DFT results

NaSSe$_3$V$_2$ (space group Pm, no. 6)
functional: r2SCAN
degree of spin polarisation at the Fermi energy: 95 %